Simulation summary

Within r2SCAN+U, F6FeNb [P-1] is found to have a depth of the opposite-spin VBM below the overall VBM of 3.37 eV and a fully spin-polarised energy range at the bottom of the conduction band of 0.56 eV.

Within r²SCAN, AgAlZn4 [F-43m] is found to have an unscreened Drude plasma frequency ħω_p of 6.66 eV, an energy of the lowest plasmon mode of 13.12 eV, a plasmonic figure of merit −ε′/ε″ at 633 nm of 0.74, a percentage of solar radiation absorbed by an opaque slab of 20 %, a T_vis of a 10 nm film of 10 % and an average interband ε₂ between 800 and 2500 nm of 82.

Within r2SCAN+rVV10, tetragonal AgI is found to have a basal-plane hole effective mass of 0.69 m_0 and a hole mass parallel to the c-axis of 0.85 m_0.

Within r2SCAN+U, EuCuO2 [R-3m] is found to have a DOS(E_F) of 0.12 per eV per atom.

Sr2Ir3InGa4 [P-4m2] was studied in r²SCAN, where its heat of formation equals -0.53 eV/atom.

BaO3Ti [C2/c] was studied in r²SCAN, where its heat of formation equals -3.29 eV/atom. In the lab, BaO3Ti (P4mm) shows a formation enthalpy of -394.8 kcal/mol, or -3.424 eV/atom.

Within r²SCAN, FePd2Pt5 [I4/mmm] is found to have a DOS(E_F) of 0.79 per eV per atom.

Within r²SCAN, Yb2AmNbO6 [Pc] is found to have a computed E_g of 0.00 eV.

Within r2SCAN + SOC, F6Hg4O [P6_3mc] is found to have a SOC-induced valence-band spin splitting of 0.00 meV and a spin splitting of the conduction band of 0.00 meV.

Ca3Rh2Si4 [C2/m] was studied in r²SCAN, where its reflectance at 450 nm equals 41 %, its reflectance at 550 nm equals 44 %, its reflectance at 633 nm equals 47 % and its reflectance at 650 nm equals 46 %.

Al2Ni4YZn [R-3m] was studied in r²SCAN, where its abs. cross section per particle volume (small sphere in water, 400–700 nm) equals 26 μm²/μm³ and its abs. cross section per particle volume (small sphere in water, 700–1350 nm) equals 4.4 μm²/μm³.

Within r²SCAN, Ag9La3Pd2 [Immm] is found to have a Re ε_r at 633 nm wavelength of -5.5 and an ε″(633 nm) of 11.

Al3Pd4 [R-3] was studied in r²SCAN (remark: elastically unstable), where its elastic constant C11 equals 260 GPa, its elastic constant C12 equals 146 GPa, its elastic constant C13 equals 112 GPa, its elastic constant C33 equals 284 GPa, its elastic constant C44 equals 26.8 GPa and its elastic constant C14 equals -22.5 GPa.

Within r²SCAN, F7Na3Ti [Cm] is found to have an electron effective mass m_n* (density of states) of 28 m_0, an effective density of states in the conduction band at 300 K of 3.7e+21 per cm³, a CB1–CB2 separation of 0.00 eV, a hole eff. mass of 8.2 m_0, a hole DOS effective mass of 6.7 m_0 and a N_v at 300 K of 4.3e+20 per cm³.

Sc8Y [I4/mmm] was studied in r²SCAN, where its Sc–Sc nearest-neighbor distance equals 3.24 Å and its shortest Y–Sc distance equals 3.38 Å.

Within r2SCAN+rVV10, C30H22Br8Cd2N4O12 [P-1] is found to have an average partial charge on nitrogen by Bader partitioning of -1.34 e, an average partial charge on hydrogen by Bader partitioning of 0.29 e, an average partial charge on cadmium by Bader partitioning of 1.39 e, an average partial charge on carbon by Bader partitioning of 0.38 e, an average partial charge on oxygen by Bader partitioning of -1.25 e and an average partial charge on bromine by Bader partitioning of -0.03 e.

Within r²SCAN, Cu3ZnW4O16 [P1] is found to have a shortest W–O distance of 1.76 Å, a shortest Cu–O distance of 1.94 Å and a shortest Zn–O distance of 2.00 Å.

Bi3SbSr6 [P2_1/c] was studied in r2SCAN+rVV10, where its average partial charge on strontium by Bader partitioning equals 1.38 e, its average partial charge on bismuth by Bader partitioning equals -2.07 e and its average partial charge on antimony by Bader partitioning equals -2.10 e.

C5H11F3N2 [P-1] was studied in r2SCAN+rVV10, where its K_0 equals 15 GPa.

ordered ZrTiGe0.5Si0.5 [P4mm] was studied in r²SCAN, where its n(Zr 4d) per atom summed over filled states equals 3.1, its occupied Zr 4d band center relative to the Fermi level equals -1.76 eV, its n(Ti 3d) per atom summed over filled states equals 2.9, its occupied Ti 3d band center relative to the Fermi level equals -1.54 eV, its n(Ge 4s) per atom summed over filled states equals 1.3 and its occupied Ge 4s band center relative to the Fermi level equals -8.95 eV.

Within r²SCAN, CrFeNi6 [P4/mmm] is found to have an on-site magnetic moment m_Cr of 2.66 Bohr magnetons and an on-site magnetic moment m_Fe of 3.21 Bohr magnetons.

Within r2SCAN+rVV10 shifted to the HSE06 gap, C12H6O3 [C2/c] is found to have a n(589 nm) nearly ⊥ ab of 1.57, a refractive index at 589 nm in a direction 7° from the a axis of 2.10 and a real part of the refractive index for E ∥ b at 589 nm of 2.10.

CrLaTe3 [Pnma] was studied in r2SCAN+rVV10 shifted to the HSE06 gap, where its real part of the refractive index for E ∥ a at 589 nm equals 3.76, its real part of the refractive index for E ∥ b at 589 nm equals 3.53 and its refractive index n_c at 589 nm equals 3.75.

Within r²SCAN, Al5Ni2TaTi2 [P4/mbm] is found to have a ρλ figure of merit along the worst transport axis of 19.0 ×10⁻¹⁶ Ω m².

Rb2VO(P2O7) [Pnma] was studied in r2SCAN+U, where its n(O 2p) per atom summed over filled states equals 5.0 and its centre of gravity of the occupied O 2p states with respect to the top of the valence band equals -3.97 eV.

Within r²SCAN, Hf2NbRh [P4/mmm] is found to have a Hf 5d contribution to N(E_F) in states per eV per Hf atom of 0.69, a Nb 4d contribution to N(E_F) in states per eV per Nb atom of 1.80 and a Rh 4d contribution to N(E_F) in states per eV per Rh atom of 0.31.

Within r²SCAN, HN3Pa2 [C2/m] is found to have a volume of 13.2 Å³ per atom.

CuCoGeS4 [Imma] was studied in r²SCAN, where its VB1–VB2 splitting equals 0.00 eV.

Within r2SCAN+rVV10, GeO [Imm2] is found to have a heat of formation of -1.16 eV/atom. Experiment gives GeO (phase not stated) a formation enthalpy of -1.3226 eV/atom (298 K).

BiCrPd5 [P4/mmm] was studied in r2SCAN + SOC, where its MAE/V equals -1.19 MJ/m³ and its magnetocrystalline anisotropy energy equals -0.89 meV per magnetic atom.

YScC [P21/m] was studied in r2SCAN+rVV10, where its elastic constant C46 equals -9.0 GPa.

TlPaCl5 [C2/c] was studied in r2SCAN+rVV10 shifted to the HSE06 gap, where its long-wavelength refractive index equals 1.81, its high-frequency dielectric constant equals 3.26, its 589 nm refractive index equals 1.84, its birefringence in the long-wavelength limit equals 0.059, its 589 nm birefringence equals 0.063 and its Abbe's number equals 39.